Calculated properties

DFT (PBEsol) gives Si₂GeO₆ [C222, orthorhombic] (+1% uniaxial deformation along [100]) (remark: doubtful) an orientationally averaged effective hole mass (harmonic average) of 2.829 m_0.
DFT (PBE) gives MgGa₂N₂ [R3̄m, rhombohedral] an orientationally averaged effective hole mass (harmonic average) of 0.285 m_0.
DFT (PBE) gives BiNbO₄ (bismuth orthoniobate) [Cmmm, orthorhombic] an orientationally averaged effective hole mass (harmonic average) of 0.381 m_0.
r2SCAN meta-GGA gives PbCdSSe [P3m1, trigonal] (+1% uniaxial deformation along [112̄0]) an orientationally averaged effective hole mass (harmonic average) of 0.528 m_0, a strain energy E_s of 0.373 meV atom⁻¹ and a uniaxial normal stress (compression negative) of 0.529 GPa.